Computed values

Ca3BiP [P2/m] by r2SCAN+rVV10 => absorptive part of the interband relative permittivity at 0.5 eV 0.15, absorptive part of the interband relative permittivity at 0.75 eV 0.33, absorptive part of the interband relative permittivity at 1 eV 0.44, absorptive part of the interband relative permittivity at 1.25 eV 1.5, absorptive part of the interband relative permittivity at 1.5 eV 2.5, absorptive part of the interband relative permittivity at 2 eV 6.5